Simulation summary

ZrNiSi (P63mc), (11-20) surface, 8.0 Å film by GGA-PBEsol -> electron work function 4.16 eV
Ta4W5 (P-3m1) by GGA-PBEsol -> bulk modulus 272 GPa
Mg2Ga (P31m), neutral magnesium-on-gallium antisite defect (Mg_Ga) (site 2 of 2), 54-atom host supercell, Ga-rich regime by rVV10 (remark: doubtful: it includes the strain energy of another functional's geometry) -> defect formation enthalpy ΔH_f 0.89 eV
WMo5N3 (P3m1) by r²SCAN -> lattice parameter a 2.879 Å, length of lattice vector c 15.01 Å
CaY2ZrP4 (P2/m), scandium-on-zirconium substitution (Sc_Zr), substitution level 1/4 by vdW-DF2 (remark: doubtful: it includes the strain energy of another functional's geometry) -> substitutional energy -0.05 eV
Pt3NiAl4 (P4/mmm), neutral nickel vacancy defect (Vac_Ni), 32-atom host supercell by r2SCAN+rVV10 -> electronic density of states near the Fermi level (within about 0.4 eV) 0.365 states/eV per atom
BaIrPtS4O2 (C2) by LDA (remark: doubtful: it includes the strain energy of another functional's geometry) -> mixing enthalpy with respect to P312 BaIrPtO6 and P312 BaIrPtS6 -35.05 meV per atom
MgCu2SiS2Se2 (Fmm2) by HSE06 -> Hill-averaged shear modulus G_H 27.92 GPa, E_VRH 73.85 GPa, polycrystalline Poisson's ratio ν (Hill average) 0.323, polycrystalline longitudinal sound velocity 5.109 km/s, aggregate shear-wave velocity V_S 2.615 km/s, Debye characteristic temperature from elastic data 319.1 K
FeCu4Se4 (I-42m) by GGA-PBEsol -> volume per atom 18.7 Å3/atom
TiAg4 (I4/m) by HSEsol -> calculated bandgap 0.00 eV
Hf6O (R-3), neutral hafnium vacancy defect (Vac_Hf), 28-atom host supercell, O-rich regime by r²SCAN -> defect formation enthalpy ΔH_f 2.11 eV
Pd4Au3(010) (Immm), d_slab = 9.9 Å by PET-MAD-S 1.6 (machine-learned potential) -> E_surf 1.53 J/m^2